DFT results

With PET-OMAD-S (machine-learned potential), we obtain for Ca5Cl2Br8 [P4/n] an elastic constant C44 of 14.11 GPa, a Poisson's ratio (Hill) of 0.287, a speed of sound (longitudinal, polycrystalline) of 3.762 km s⁻¹, a shear sound speed (polycrystalline) of 2.056 km s⁻¹ and a θD from elastic constants of 228.9 K. Calculations on trigonal ordered Cd0.75Hg0.25Te [P3m1] (+1% biaxial strain parallel to (0001)) with PBE+D3 yield a computed min. direct gap of 0.195 eV. When Cd0.75Hg0.25Te (alloy, F-43m) is measured, the optical gap is 1.03 eV (film, electrodeposited, annealed at 300 C, optical absorption).